DFT results

SrCoGaO6 in #149 | PBEsol+DMFT (remark: doubtful: the run may have ended in a false, metastable or unconverged electronic or spin state) | largest lasting moment of a d shell in the paramagnet 1.350 μB | largest instantaneous moment of a d shell 2.089 μB